Simulation summary

According to SCAN, V5Ge [No. 65] (+1.5% biaxial strain in the (100) plane) has a DOS near EF (about ±0.2 eV) of 0.869 states/eV per atom. According to mBEEF, PtNi2In4 [No. 166] (+1.5% uniaxial strain along [0001]) has a DOS near EF (about ±0.2 eV) of 0.518 states/eV per atom.